Simulation summary

Calculations on Pca2₁ HfO2 with 6.25% Y on cation sites, compensated by vacancies on 1.56% of O sites (on a (001) polar-phase template at 0% epitaxial strain, in its own energetically favored orientation, one Hf30Y2O63 quasirandom configuration) with r2SCAN+rVV10 (remark: not checked against measurements) yield an energy difference from the polar Pca2_1 film, E − E_film(Pca2_1) of 0.0 meV per formula unit.